Simulation summary

According to HSE06 + Boltzmann transport with a constant relaxation time, orthorhombic CaPdSn2 (Cmcm) (r2SCAN-optimized geometry with lattice parameters a < c < b) (remark: the same calculation in r2SCAN missed its lab check on Hall coefficients for a constant mean free path; a component's sign depends on the scattering that is assumed) has a low-field ordinary Hall constant at 295 K for a field applied along the a direction (positive if hole-like) of 1.78 ×10⁻¹⁰ m³/C, an ordinary low-field Hall coefficient R_H for B ∥ b at 295 K (negative for electrons) of 3.77 ×10⁻¹⁰ m³/C, a low-field ordinary Hall coefficient R_H at 295 K for B ∥ c of 4.53 ×10⁻¹⁰ m³/C and an ordinary ⟨R_H⟩ (295 K, B → 0, orientation average) of 3.36 ×10⁻¹⁰ m³/C.
According to HSE06 + Boltzmann transport with a constant relaxation time, tetragonal SrIrGe3 (I4mm) (after r2SCAN structural relaxation) (remark: the same calculation in r2SCAN missed its lab check on Hall coefficients for a constant mean free path; the mean Hall coefficient's sign depends on the scattering that is assumed) has a low-field ordinary Hall constant at 295 K for a field applied along the a direction (positive if hole-like) of 2.11 ×10⁻¹⁰ m³/C, a low-field ordinary Hall coefficient R_H at 295 K for B ∥ c of 3.98 ×10⁻¹⁰ m³/C and an ordinary ⟨R_H⟩ (295 K, B → 0, orientation average) of 2.73 ×10⁻¹⁰ m³/C.
At the r2SCAN with spin–orbit coupling + Boltzmann transport with a constant mean free path level, monoclinic La2Ni5B4 (C2/m) (r2SCAN-relaxed structure, b < c < a) (remark: the same calculation in r2SCAN missed its lab check; so anisotropic that a polycrystal's value can lie far from the mean) shows an ordinary ⟨R_H⟩ (295 K, B → 0, orientation average) of -0.264 ×10⁻¹⁰ m³/C.
According to PBEsol + Boltzmann transport with a constant relaxation time, Ni2TaGa (Fm-3m) (r2SCAN structure) (remark: the same calculation in r2SCAN missed its lab check on Hall coefficients for a constant mean free path; the lattice has imaginary phonons at 295 K in one or more functionals) has a low-field ordinary Hall constant at 295 K (positive if hole-like) of 1.64 ×10⁻¹⁰ m³/C.
At the PBEsol + Boltzmann transport with a constant mean free path level, cubic HfOs (Pm-3m) (after r2SCAN structural relaxation) (remark: the same calculation in r2SCAN missed its lab check) shows a low-field ordinary Hall constant at 295 K (positive if hole-like) of 4.56 ×10⁻¹⁰ m³/C.
According to LAK + Boltzmann transport with a constant mean free path, cubic Li2AuGe (F-43m) (after r2SCAN structural relaxation) (remark: the same calculation in r2SCAN missed its lab check) has a low-field ordinary Hall constant at 295 K (positive if hole-like) of 2.02 ×10⁻¹⁰ m³/C.
At the PBEsol + Boltzmann transport with a constant mean free path level, LiMg2Tl (Fm-3m) (r2SCAN structure) (remark: the same calculation in r2SCAN missed its lab check; the lattice has imaginary phonons at 295 K in one or more functionals) shows a low-field ordinary Hall constant at 295 K (positive if hole-like) of -0.499 ×10⁻¹⁰ m³/C.
At the r2SCAN with spin–orbit coupling + Boltzmann transport with a constant mean free path level, monoclinic Ca2Pd2Ga (C2/c) (r2SCAN-relaxed structure, b < c < a) (remark: the same calculation in r2SCAN missed its lab check; the mean Hall coefficient's sign depends on the scattering that is assumed; so anisotropic that a polycrystal's value can lie far from the mean) shows an ordinary ⟨R_H⟩ (295 K, B → 0, orientation average) of 6.04 ×10⁻¹⁰ m³/C.
At the PBEsol + Boltzmann transport with a constant mean free path level, tetragonal Pd5InSe (P4/mmm) (after r2SCAN structural relaxation) (remark: the same calculation in r2SCAN missed its lab check) shows a low-field ordinary Hall constant at 295 K for a field applied along the a direction (positive if hole-like) of -3.30 ×10⁻¹⁰ m³/C, a low-field ordinary Hall coefficient R_H at 295 K for B ∥ c of -5.17 ×10⁻¹⁰ m³/C and an ordinary ⟨R_H⟩ (295 K, B → 0, orientation average) of -3.92 ×10⁻¹⁰ m³/C.
According to HSE06 + Boltzmann transport with a constant relaxation time, tetragonal MgPt5As (P4/mmm) (after r2SCAN structural relaxation) (remark: the same calculation in r2SCAN missed its lab check on Hall coefficients for a constant mean free path) has a low-field ordinary Hall constant at 295 K for a field applied along the a direction (positive if hole-like) of 3.74 ×10⁻¹⁰ m³/C, a low-field ordinary Hall coefficient R_H at 295 K for B ∥ c of 1.84 ×10⁻¹⁰ m³/C and an ordinary ⟨R_H⟩ (295 K, B → 0, orientation average) of 3.10 ×10⁻¹⁰ m³/C.
At the LAK + Boltzmann transport with a constant relaxation time level, cubic Ta3Ni2Si (Fd-3m) (after r2SCAN structural relaxation) (remark: the same calculation in r2SCAN missed its lab check on Hall coefficients for a constant mean free path; the mean Hall coefficient's sign depends on the scattering that is assumed) shows a low-field ordinary Hall constant at 295 K (positive if hole-like) of 2.67 ×10⁻¹⁰ m³/C.
According to r2SCAN with spin–orbit coupling + Boltzmann transport with a constant mean free path, orthorhombic NbNiP (Pnma) (relaxed using the r2SCAN functional, b the shortest axis and c the longest) (remark: the same calculation in r2SCAN missed its lab check; the mean Hall coefficient's sign depends on the scattering that is assumed) has a low-field ordinary Hall constant at 295 K for a field applied along the a direction (positive if hole-like) of 16.6 ×10⁻¹⁰ m³/C, an ordinary low-field Hall coefficient R_H for B ∥ b at 295 K (negative for electrons) of 15.0 ×10⁻¹⁰ m³/C, a low-field ordinary Hall coefficient R_H at 295 K for B ∥ c of -25.5 ×10⁻¹⁰ m³/C and an ordinary ⟨R_H⟩ (295 K, B → 0, orientation average) of 2.02 ×10⁻¹⁰ m³/C.